Formula  Space group  System  Functional  Specific surface energy [J/m²]
monoclinic IrLa4O7  C2/m  (20-1) slab  r2SCAN  0.73
cubic Be4IrV  F-43m  (110) slab  r2SCAN  2.78